{"formula": "HfB12", "sg": "Fm-3m", "xc": "r2SCAN", "volume [Å³ per atom]": 7.7}